First-principles data

crystal, symmetry, case, theory, ionization energy [eV]
MgO2, Pa-3, "(110) surface, 5.1 Å film", mBEEF, 5.16